When Ag2HgZn2 [I4/mmm] is calculated with r2SCAN+rVV10, the spin polarization of the current (negative for minority spin) is 0.00 %, the square root of the Fermi-surface average of v_F² is 13.68 10⁵ m/s, the lowest plasma frequency ω_p along any direction is 7.35 eV, the resistivity scaling figure of merit ρ_0 × λ is 11.0 10⁻¹⁶ Ω m², the ρλ along the best axis is 10.3 10⁻¹⁶ Ω m² and the ρλ figure of merit along the least favorable axis is 12.8 10⁻¹⁶ Ω m².
We ran r2SCAN+rVV10 on PbSiAsO6 [P312] and found that its spin polarization of the current (negative for minority spin) is 0.00 %, its square root of the Fermi-surface average of v_F² is 4.23 10⁵ m/s, its lowest plasma frequency ω_p along any direction is 2.58 eV, its resistivity scaling figure of merit ρ_0 × λ is 23.8 10⁻¹⁶ Ω m², its ρλ along the best axis is 17.1 10⁻¹⁶ Ω m² and its ρλ figure of merit along the least favorable axis is 29.4 10⁻¹⁶ Ω m².
When TiNbS3 [P3m1] is calculated with r²SCAN, the spin polarization of the current (negative for minority spin) is 0.00 %, the lowest plasma frequency ω_p along any direction is 0.59 eV, the largest plasma energy ħω_p along any direction is 1.72 eV, the resistivity scaling figure of merit ρ_0 × λ is 64.2 10⁻¹⁶ Ω m², the ρλ along the best axis is 45.3 10⁻¹⁶ Ω m² and the ρλ figure of merit along the least favorable axis is 386.8 10⁻¹⁶ Ω m².
We ran r²SCAN on Au8Si3 [Ibam] and found that its spin polarization of the current (negative for minority spin) is 0.00 %, its lowest plasma frequency ω_p along any direction is 3.27 eV, its largest plasma energy ħω_p along any direction is 4.63 eV, its resistivity scaling figure of merit ρ_0 × λ is 19.1 10⁻¹⁶ Ω m², its ρλ along the best axis is 14.4 10⁻¹⁶ Ω m² and its ρλ figure of merit along the least favorable axis is 26.3 10⁻¹⁶ Ω m².
We ran r2SCAN+rVV10 on GeTe3 [P4/mmm] and found that its spin polarization of the current (negative for minority spin) is 0.00 %, its square root of the Fermi-surface average of v_F² is 15.89 10⁵ m/s, its lowest plasma frequency ω_p along any direction is 7.96 eV, its resistivity scaling figure of merit ρ_0 × λ is 12.4 10⁻¹⁶ Ω m², its ρλ along the best axis is 11.8 10⁻¹⁶ Ω m² and its ρλ figure of merit along the least favorable axis is 12.8 10⁻¹⁶ Ω m².
We ran r²SCAN on Cu4CdSn [P6_3mc] and found that its spin polarization of the current (negative for minority spin) is 0.00 %, its lowest plasma frequency ω_p along any direction is 4.94 eV, its largest plasma energy ħω_p along any direction is 6.10 eV, its resistivity scaling figure of merit ρ_0 × λ is 15.6 10⁻¹⁶ Ω m², its ρλ along the best axis is 12.1 10⁻¹⁶ Ω m² and its ρλ figure of merit along the least favorable axis is 18.3 10⁻¹⁶ Ω m².
We ran r²SCAN on Ni2Si [Pnma] and found that its spin polarization of the current (negative for minority spin) is 0.00 %, its lowest plasma frequency ω_p along any direction is 4.16 eV, its largest plasma energy ħω_p along any direction is 4.50 eV, its resistivity scaling figure of merit ρ_0 × λ is 11.6 10⁻¹⁶ Ω m², its ρλ along the best axis is 10.5 10⁻¹⁶ Ω m² and its ρλ figure of merit along the least favorable axis is 12.9 10⁻¹⁶ Ω m².
When Ta3O5F4 [P21] is calculated with r²SCAN, the spin polarization of the current (negative for minority spin) is 0.00 %, the lowest plasma frequency ω_p along any direction is 2.53 eV, the largest plasma energy ħω_p along any direction is 2.95 eV, the resistivity scaling figure of merit ρ_0 × λ is 25.4 10⁻¹⁶ Ω m², the ρλ along the best axis is 23.5 10⁻¹⁶ Ω m² and the ρλ figure of merit along the least favorable axis is 28.0 10⁻¹⁶ Ω m².